Calculated properties

Ba2AgB2S6 (space group C2/m, #12) | DFT-r2SCAN | average distance between Ba and its 14 nearest neighbours 3.513 angstrom